Calculated properties

Compound, System, Theory, Remark, Result
gaseous SiH(OMe)2⁺, "singlet, cation of: hydridodimethoxosilicon", ωB97X-D3(BJ), -, vibrational zero-point energy 2.586 eV
pristine Cu(111), "pyridine adsorbed, 0.88 nm² cell", transition-state theory on optB88-vdW//r2SCAN+rVV10, not checked against measurements, kB T² d ln k_des/dT for molecular desorption at 250 °C 0.73 eV; base-10 logarithm of the rate constant for desorption of the intact molecule in s⁻¹ at 150 °C 7.7; base-10 logarithm of the rate constant for desorption of the intact molecule in s⁻¹ at 250 °C 9.4; base-10 logarithm of the rate constant for desorption of the intact molecule in s⁻¹ at 350 °C 10.5; base-10 logarithm of the rate constant for desorption of the intact molecule in s⁻¹ at 450 °C 11.3
"a 4-atom In cluster on a free monolayer of MoS2, with one top S in 16 missing", lowest heaped or upright form, r2SCAN+rVV10, -, r_min(In-In) within the cluster 2.95 angstrom; minimum distance to surface S atoms 2.77 angstrom; cluster charge by Bader (QTAIM) partitioning 1.59 e; Hirshfeld-partitioned net spin moment on the supported cluster 0.0 μB; adhesion energy from a single-point free-cluster reference at the supported geometry (positive if bound) 4.50 eV
gaseous TaH2Cl⁺, "doublet, cation of: chlorodihydridotantalum", ωB97X-D3(BJ), -, vibrational zero-point energy 0.382 eV